* Ga2Al6N4Sb3As [Cm]: r2SCAN meta-GGA D(E) averaged from about 0.4 eV below to about 0.4 eV above EF 0.200 states/eV per atom
* In2C3N6 [C2/m]: AM05 (remark: doubtful: it includes the strain energy of another functional's geometry) E_form 0.13 eV/atom
* TiCo8 intermetallic [I4/mmm]: PET-OMat-S (machine-learned potential) shear modulus (VRH average) 79.82 GPa, Hill Young's modulus EH 208.5 GPa, C11 299.2 GPa, C12 90.30 GPa, C13 147.4 GPa, C33 244.7 GPa
* BaBe2ZnB2O6F2 [P-3], external pressure of 8 GPa: HSE06 hybrid DFT electron effective mass 0.62 m₀
* CdSn2ZnO4 (cadmium tin zinc oxide) [Imm2]: r2SCAN+rVV10 theoretical direct band gap 1.101 eV
* orthorhombic CaZrO3 [Pnma], -0.8% [010] uniaxial strain: DFT (PBEsol) theoretical bandgap energy 3.98 eV
* Co3Si (cobalt silicide) [Pm-3m]: MACE-MPA-0 (machine-learned potential) bulk modulus K 235 GPa
* C4Cl4S3 [P-1], under biaxial strain of +1.5% in the (001) plane, other dimensions fixed: HSE06+D3 theoretical direct band gap 3.352 eV, strain energy 0.181 meV/atom, half-trace of the in-plane stress tensor (compression negative) 0.199 GPa
* Sr2Ca2SiGe [Imma], -1.5% biaxial strain in the (001) plane: r2SCAN meta-GGA electron effective mass 0.42 m₀
* Zr2AgNi3In2 intermetallic [P-4m2], +3% strain along the [001] axis, no transverse cell relaxation: HSE06 hybrid DFT theoretical bandgap energy 0.00 eV
* Hg3HfSe2Br6 [P21/c], [100]–[010] shear strain: +3.38%: r2SCAN50 theoretical direct band gap 5.702 eV
* TbPtC2 (terbium platinum carbide) [Amm2]: DFT (PBEsol) density 11.58 g/cm³, average nearest-neighbour interatomic distance 1.883 Å, a-axis length 3.593 Å, b 4.692 Å, c-axis length 6.431 Å, Pt-site bond length averaged over the 4 nearest neighbours 2.085 Å
* HfSiO4 [F-43m]: HSE06 hybrid DFT theoretical bandgap energy 6.30 eV; vs experiment: HfSiO4 (amorphous): band gap = 6.0 eV
* Al3VO7 (aluminum vanadium oxide) [R3m]: r2SCAN50 theoretical bandgap energy 8.49 eV
* Fe7Mn3 intermetallic [P3m1]: r2SCAN meta-GGA E_form 0.60 eV/atom
* MnAg5 intermetallic [Cmmm]: MACE-MPA-0 (machine-learned potential) E_form 0.09 eV/atom